According to DFT (r2SCAN), a vacancy–magnesium defect pair (VO–MgHf) in monoclinic HfO$_{2}$ (charge -2, on the O site with 4 Hf at 2.14 to 2.25 Å, atom: Hf with 6 O at 2.07 to 2.22 Å, 2.1 Å from the defect) (remark: the vacancy's electrons may be shared out unevenly) has a ground-state partial charge on hafnium from Bader analysis of 2.08 e and a Δq$_{Bader}$(Hf) relative to the pristine bulk of -0.57 e.